Compound  Symmetry  Case  Method  Remark  Result
NbP₂Ta  C2  Ti at the Ta position (Ti_Ta) (site 2 of 2), with 16.7% titanium  HSE06  -  calculated energy of the lowest unoccupied state relative to the highest occupied state 0.000 eV
WMo3S4Se4  P-6m2  neutral Se-on-Mo antisite (next to 6 S), 36-atom cell  DD-PBE0  -  calculated energy of the lowest unoccupied state relative to the highest occupied state 0.000 eV
AlAs₂In₂Sb  P1  neutral As vacancy (V_As) (site 3 of 4), 24 atoms/cell  HSE06  -  calculated energy of the lowest unoccupied state relative to the highest occupied state 0.000 eV
Ag2ZnSiO4  Pc  Pb substituting for Si, 1 in 4  DD-PBE0  -  calculated energy of the lowest unoccupied state relative to the highest occupied state 1.857 eV
GeSi₈Sn₃  P3m1  neutral Si vacancy (V_Si) (site 3 of 8), 48 atoms/cell  HISS  doubtful: the moment doesn't fit the electron count, so bands are partly filled on this k-mesh  calculated energy of the lowest unoccupied state relative to the highest occupied state 0.000 eV; M_tot per cell 1.5 μ_B; largest local magnetic moment (spin contribution) 0.295 μ_B
AlAs₄Ga₆Sb₃  Cm  -  HSE06  -  calculated energy of the lowest unoccupied state relative to the highest occupied state 0.152 eV
HfS₂Se₄Sn₂  P3m1  P at the S position (P_S) (next to 3 Hf), sublattice concentration 1/8  rVV10  doubtful: the moment doesn't fit the electron count, so bands are partly filled on this k-mesh  calculated energy of the lowest unoccupied state relative to the highest occupied state 0.000 eV
As₂GaIn₄Sb₃  I4̄m2  neutral antisite Ga on the In sublattice (Ga_In) (next to 4 Sb), 30 atoms/cell  TPSSh  -  calculated energy of the lowest unoccupied state relative to the highest occupied state 0.089 eV
Al₄N₅Sc  Cm  C at the N position (C_N) (site 4 of 5), sublattice concentration 1/15  DD-r2SCANH  -  calculated energy of the lowest unoccupied state relative to the highest occupied state 3.032 eV; M_tot per cell 1 μ_B; largest local magnetic moment (spin contribution) 0.525 μ_B
In2GaAl3Sb6  Pm  neutral Sb vacancy (site 5 of 6), 24-atom cell  HSE06  -  calculated energy of the lowest unoccupied state relative to the highest occupied state 0.000 eV
Mo₃S₈W  P6̄m2  neutral Mo vacancy (V_Mo) (site 2 of 2), 48 atoms/cell  HSE06+D3(BJ)  doubtful: the moment doesn't fit the electron count, so bands are partly filled on this k-mesh  calculated energy of the lowest unoccupied state relative to the highest occupied state 0.000 eV; M_tot per cell 1.501 μ_B; largest local magnetic moment (spin contribution) 0.182 μ_B
delafossite copper indium oxide  -  Mo at the In position (Mo_In), sublattice concentration 1/7  PBEsol  -  calculated energy of the lowest unoccupied state relative to the highest occupied state 0.000 eV
In2AlBP4  Amm2  Pb substituting for Al, 1 in 4  r²SCAN  -  calculated energy of the lowest unoccupied state relative to the highest occupied state 0.000 eV
Bi₂F₈Zn  C2/m  O at the F position (O_F) (next to 1 Bi and 1 Zn), sublattice concentration 1/32  r2SCAN+D4  -  calculated energy of the lowest unoccupied state relative to the highest occupied state 1.969 eV
Ca₄H₁₄Mg₃  P31m  neutral Ca vacancy (V_Ca) (site 2 of 2), 63 atoms/cell  DD-r2SCANH  -  calculated energy of the lowest unoccupied state relative to the highest occupied state 0.000 eV
F₄La₂S₂Sr  I4/mmm  As at the S position (As_S), sublattice concentration 1/8  PBEsol  -  calculated energy of the lowest unoccupied state relative to the highest occupied state 0.153 eV
AsGa₆Sb₅  C2  neutral F in an interstitial position (Fᵢ), 36 atoms/cell  PBEsol  -  calculated energy of the lowest unoccupied state relative to the highest occupied state 0.000 eV
Ca2OsInO6  P21/c  neutral O vacancy (next to 1 Ca, 1 In and 1 Os), 40-atom cell  LDA  not the ground state  calculated energy of the lowest unoccupied state relative to the highest occupied state 0.000 eV
Cu₂ZnSiS₄ (copper zinc silicon sulfide)  Pmn2₁  Sb at the Zn position (Sb_Zn), sublattice concentration 1/4  PBEsol  -  calculated energy of the lowest unoccupied state relative to the highest occupied state 0.019 eV
MnFe2Al  I4/mmm  Cu substituting for Fe, 1 in 16  PBEsol  doubtful: the moment doesn't fit the electron count, so bands are partly filled on this k-mesh  calculated energy of the lowest unoccupied state relative to the highest occupied state 0.000 eV
As₂Ga₄NSb  I4̄2m  Ge at the N position (Ge_N), sublattice concentration 1/4  PBEsol  -  calculated energy of the lowest unoccupied state relative to the highest occupied state 0.000 eV
La3TaO7  P-1  N substituting for O (site 6 of 7), 1 in 28  r2SCAN+D3(BJ)  -  calculated energy of the lowest unoccupied state relative to the highest occupied state 1.569 eV
Pb₂Se₂SnTe  P3̄m1  Cl at the Te position (Cl_Te), sublattice concentration 1/4  rev-vdW-DF2  -  calculated energy of the lowest unoccupied state relative to the highest occupied state 0.000 eV
MnTe2S6  C2/m  neutral Mn-on-Te antisite, 27-atom cell  rVV10  -  calculated energy of the lowest unoccupied state relative to the highest occupied state 0.195 eV
AlAs₃In₅Sb₃  Pm  neutral In vacancy (V_In) (site 1 of 5), 24 atoms/cell  PBEsol  -  calculated energy of the lowest unoccupied state relative to the highest occupied state 0.000 eV
O₅Y₂Zr  C2/c  N at the O position (N_O) (site 3 of 3), sublattice concentration 1/20  r²SCAN  -  calculated energy of the lowest unoccupied state relative to the highest occupied state 1.665 eV
AgGa₂IS₃  Cm  N at the S position (N_S) (next to 2 Ag and 2 Ga), sublattice concentration 1/15  HISS  -  calculated energy of the lowest unoccupied state relative to the highest occupied state 1.280 eV; M_tot per cell 1 μ_B; largest local magnetic moment (spin contribution) 0.578 μ_B
AsIn₂P  Cm  -  BLYP  -  calculated energy of the lowest unoccupied state relative to the highest occupied state 0.085 eV
CdCu₂SSe₃Sn  Cm  Bi at the Se position (Bi_Se) (site 2 of 2), sublattice concentration 1/12  PBEsol  -  calculated energy of the lowest unoccupied state relative to the highest occupied state 0.000 eV
In5AlP5As  Pm  neutral In vacancy (site 1 of 5), 24-atom cell  PBEsol  -  calculated energy of the lowest unoccupied state relative to the highest occupied state 0.000 eV
ZnBi2F12  -  sheet  r2SCAN+D3(BJ)  -  calculated energy of the lowest unoccupied state relative to the highest occupied state 3.082 eV
Ba₂HO₆Os  Cm  neutral O vacancy (V_O) (site 1 of 5), 30 atoms/cell  HSEsol  not the ground state  calculated energy of the lowest unoccupied state relative to the highest occupied state 1.351 eV; M_tot per cell 3 μ_B; largest local magnetic moment (spin contribution) 0.452 μ_B